| crystal | symmetry | system | method | remark | result |
|---|---|---|---|---|---|
| gaseous Sn(OMe) | - | name: methoxotin | binary-encounter-Bethe (BEB) theory on G0W0 levels//ωB97X-D3(BJ) | not checked against measurements | electron energy at the ionization cross section maximum 64 eV |
| a-In-Ga-O (cation ratio In:Ga = 1:5) | - | Ga atom (neighbours O at 1.83, 1.83, 1.86 and 1.95 Å; nearest metal Ga at 2.75 Å; 3.12 Å from the defect) at an O vacancy (charge +2; the missing O was bonded to 3 Ga; nearest metals Ga at 2.2 Å, Ga at 2.6 Å, Ga at 2.9 Å, Ga at 3.1 Å and Ga at 3.1 Å) | LAK ΔSCF on r2SCAN geometries | not checked against measurements; a learned potential made the glass; without the cell's charged background, about 0.2 eV higher per unit of positive charge | Ga 2p chemical shift in binding energy, referenced to the average of all Ga sites in the defect-free film 1.08 eV |
| zincblende boron nitride | - | Ti-for-B substitution, charge -1, spin 1, about Td symmetry, nucleus: N with 3 B at 1.49 Å and 1 Ti at 1.89 Å, 1.89 Å from the atom with the most spin, mean of 4 alike | r2SCAN on HSE06 geometries | - | C_Q(¹⁴N) -3.22 MHz; atomic spin population (Voronoi partitioning) 0.037 electrons |
| beta-silicon nitride | - | Ti–vacancy defect pair (Ti_Si–V_N), N site surrounded by 3 Si atoms averaging 1.73 Å away, m_tot(q = +3) = 0 μB, m_tot(q = +2) = 1 μB, q = +3 not in its ground-state configuration | DD-r2SCAN | one charge is never the lowest (negative U) | ε(+3/+2) − E_v 0.78 eV; E_c − ε(+3/+2) 6.17 eV |
| InP | F-43m | interstitial F at the P core of the 90° Shockley partial, Burgers vector 1/6⟨112⟩, line along ⟨110⟩, glide plane (111), core structure: glide set, with the double-period reconstruction, one defect per 16.7 Å of line | r2SCAN | - | F nearest-neighbour distance at the dislocation core (q = -1) 2.26 Å; Löwdin Q(F), core site, charge state -1 -0.55 e; separation between the most favourable binding site and the centre of the dislocation core in charge state -1 1.8 Å; Voronoi excess volume, before segregation, of its most favourable core site at charge -1 1.8 % |
| bare Mo(110) | - | F atom (bonded to Ta, and to 2 Mo of the surface) of intact adsorbed TaF5, coverage 0.89 per nm² | PBEsol ΔSCF on r2SCAN+rVV10 geometries | its lab check passed, but had no case like this; partly dissociated, with a bond stretched by over 18% | F 1s core-level binding energy relative to E_F (calibrated against one experimental peak) 684.52 eV |
| HfB2 | P6/mmm | Pt on B's site | r2SCAN | not checked against measurements; may not be converged with the cell's size | Pt impurity formation energy, referenced to bulk Pt and bulk B 3.90 eV |
| bare tetragonal SrTiO3(001), TiO2-ended | - | ordered monolayer of the carboxylic acid C9H18O2 (R-COOH → RCOO* + H*, R = octyl, H* on a surface anion), coverage 3.3 molecules nm⁻², 1 per surface cell | r2SCAN+rVV10 on rev-vdW-DF2 geometries | this kind of calculation missed its lab check; such changes were mostly too negative | work function shift ΔΦ on coating (vacuum-level step, excluding band bending) -0.92 eV |
| RhAl (rhodium aluminide) | Pm3̄m | vacancy-mediated Zr diffusion, at a Rh lattice site with a paired Rh vacancy, rich limits bounded by the pure elements or by spontaneously forming vacancies, no competing compounds included | r2SCAN | this method missed its lab check; may not be converged with the cell's size; an upper bound; diffusion in real samples may be far faster | Q with thermal equilibrium vacancies (Rh-rich limit) 5.30 eV; Q with thermal equilibrium vacancies (Al-rich limit) 3.52 eV |
| a-Ga-Zn-O (cation ratio Ga:Zn = 1:2) | - | O atom (bonded to 1 Ga and 3 Zn; 2.94 Å from the defect) at an O vacancy holding two H (charge +2; as one H on metal and a hydroxyl; the missing O was bonded to 1 Ga and 3 Zn; nearest metals Zn at 1.7 Å, Zn at 2.0 Å, Zn at 2.9 Å, Ga at 3.0 Å and Zn at 3.1 Å) | r2SCAN | such values missed their lab check; a learned potential made the glass; includes a lasting rearrangement of the glass | ¹⁷O NMR quadrupolar coupling parameter C_Q 4.51 MHz; quadrupolar asymmetry parameter η_Q 0.37 |
| reaction Ru(acac)2(CO)2* → Ru(acac)2(CO)* + CO* on Ru(0001) precovered with 5.7 CO per nm² | - | 1.59 nm² cell, acac: acetylacetonate | harmonic transition-state theory on RPBE//rev-vdW-DF2 | any barrier to entering the layer is left out; may be too fast, as any rise to the separated fragments isn't counted | decadic logarithm of the reactive sticking coefficient at 300 °C in the absence of blocking by the layer -29.4 |
| a shorted capacitor of polar (Pca21) Hf0.5Zr0.5O2 (001) between W(110) electrodes | - | 8 cation planes thick, ordered alloy, bcc W strained to fit the film, abrupt single-domain model, polarization counted from cubic fluorite, with V in place of all the outermost cations and 1/2 O added for each outermost cation at its top interface, polarized toward the top interface | PBEsol on r2SCAN+rVV10 geometries | the same calculation in HSE06 missed its lab check; sensitive to spin | electron barrier Φ_e at the interface with negative bound polarization charge 1.34 eV; conduction-band offset from the electrode Fermi level (P toward the interface) 2.19 eV; hole barrier height for polarization directed away from the interface 2.72 eV; φ_Bp at the interface where P points from the film into the electrode 1.88 eV |
| alpha-aluminum oxide | R3̄c | Ir at an interstitial site, lowest-energy configuration for each charge state | r2SCAN | the supercell may bias an open shell's anisotropy; not checked against measurements | lowest principal elastic dipole moment at charge +2 and E_F = E_v (positive sign: defect expands the lattice) 20.3 eV; intermediate principal value of the elastic dipole tensor (positive = expansive) for charge state +2, Fermi level at the VBM 23.7 eV; highest principal component of the elastic dipole tensor, P_max (charge state +2, Fermi level at the valence band maximum, positive for expansion of the host) 48.2 eV |
| a-Al₂O₃/bixbyite In₂O₃(001) | - | O atom (bonded to 1 W at 1.77 Å and 1 In at 2.19 Å with an angle of 147°; bonded to the added W; 0.6 Å into the bixbyite In2O3 from the interface) at W on In's site with added H (charge +3; spin moment 1 μB; at the interface) in a stack | HSE06 ΔSCF | atoms' shifts narrowly missed their lab check; one small model of the interface; the mean of any spin-split line; includes a wider rearrangement of the stack | core-level O 1s binding-energy shift (relative to the mean line inside the bixbyite In2O3 without the defect) 2.03 eV |
| the reaction N2H4* → NH2NH* + H* on Rh(111) precovered with 11.9 F per nm² | - | 1.01 nm² cell | harmonic transition-state theory on r2SCAN+rVV10//rev-vdW-DF2 | the same calculation in rev-vdW-DF2 missed its lab check on clean surfaces' barriers; a lower path, on which other bonds change too, may exist; any barrier to entering the layer is left out; the slab's lower magnetic state isn't used | decadic logarithm of the reactive sticking coefficient at 300 °C in the absence of blocking by the layer 0.0 |
| the aqueous cleavage of the Si-N bond of Si(OSiH3)2(NH2)-NHSiH3 (a cluster model of silicon oxynitride) by water (helped by NH3) | - | 3 further explicit waters, etchant at 1 mol/L, associative path | PBE0-D3(BJ)/SMD//B3LYP-D4 | this method missed its lab check; the change with temperature is unreliable; probably overstates the barrier, as another protonated group would leave first; ωB97M-V's Si-N barriers are far below those from measured etch rates | log10 of the per-bond transition state theory rate in s⁻¹ at 80 °C in 1 M etchant 4.5 |